[rev-vdW-DF2] β-phase Si3N4 (0001) surface with areal densities of 6.0 NH2/nm² and 6.0 NH/nm², band of the symmetric N-C stretch of CH3 bonded to N (mixed with the rock of CH3 bonded to N; 2 modes per cell) at the reacting site after the step N-H* + SiMe2(NMe2)2 → N-SiMe(NMe2)2* + CH4, A_cell = 1.5 nm² (remark: not checked against measurements; the product may have lower forms): infrared intensity per cell for polarization perpendicular to the surface = 39 km/mol
[PBEsol] amorphous SiO2 surface carrying 4.1 × 10¹⁴ OH/cm², band of the C-H stretch of CH2 bonded to C and N (the lower in wavenumber of 2 such; one mode per cell) at the reacting site after the step O-H* + O-Hf(NEtMe)3* → (O)2Hf(NEtMe)2* + HNEtMe (earlier: Hf(NEtMe)4 binds at O-H and loses NEtMe as HNEtMe), A_cell = 1.5 nm² (remark: not checked against measurements; one small patch, and a learned potential made the glass; the product may have lower forms): infrared intensity per cell for polarization perpendicular to the surface = 30 km/mol
[PBEsol] Si(001)-(2×1) slab with the remaining surface sites passivated by hydrogen, band of the symmetric Si-B stretch of BH2 bonded to two Si (mixed with the motion of the slab's own bonds; one mode per cell) at the reacting site after the step B2H6(g) → BH3* + BH3(g) (at the two atoms of one dimer (bare Si and bare Si)), A_cell = 2.4 nm² (remark: not checked against measurements; the product may have lower forms): infrared intensity per cell for polarization perpendicular to the surface = 0.8 km/mol
[rev-vdW-DF2] (001) facet of monoclinic HfO2 hydroxylated to 7.6 bridging OH sites per nm², band of the O-H stretch of hydrogen-bonded OH bonded to two Hf (the lower in wavenumber of 2 such; one mode per cell) at the reacting site after the step O-H* + SiMe3(NMe2) → O-SiMe3* + HNMe2, A_cell = 1.1 nm² (remark: not checked against measurements; the product may have lower forms): infrared intensity per cell for polarization perpendicular to the surface = 4.8 km/mol
[r2SCAN+rVV10] α-Al2O3(0001) (hydroxylated, bridging OH: 15.3 nm⁻²), band of the antisymmetric Mo-F stretch of F bonded to Mo (mixed with the bend of OH bonded to two Al; the lower in wavenumber of 2 such; one mode per cell) at the reacting site after the step O-H* + MoF6 → O-MoF5* + HF, A_cell = 1.4 nm² (remark: not checked against measurements; the product may have lower forms; less sure, as it couples to atoms that were held): infrared intensity per cell for polarization perpendicular to the surface = 1.9 km/mol
[PBEsol] Ge(100)-(2×1), with one OH and one H on each dimer, and every OH on the same side of the row, band of the skeletal bend at Hf bonded to three N and O (mixed with the torsion of CH3 bonded to N; skeletal bend at N bonded to two C and Hf; one mode per cell) at the reacting site after the step O-H* + Hf(NMe2)4 → O-Hf(NMe2)3* + HNMe2, 1.3 nm² cell (remark: not checked against measurements; the product may have lower forms): infrared intensity per cell for polarization perpendicular to the surface = 11 km/mol